First-principles data

## wurtzite AlN with B on 12.5% of the cation sites and La on 12.5% of the cation sites, stress-free, one quasi-random Al36B6La6N48 cell, single domain
DFT-PBEsol results
remark: the same calculation in r2SCAN+rVV10 missed its lab check
piezoelectric constant d33,f of a clamped film (along c): 6.45 pm/V

## polar orthorhombic (Pca21) HfO2 with Y on 6.25% of the cation sites and compensating vacancies on 1.56% of the O sites, (001) film at -3% biaxial strain, one quasi-random Hf30Y2O63 cell, single domain, axis 1 the long one and 3 along the polarization as counted from fluorite
DFT (LDA) results
remark: not checked against measurements; functionals disagree widely
piezoelectric constant d33,f of a clamped film (along its normal): -1.58 pm/V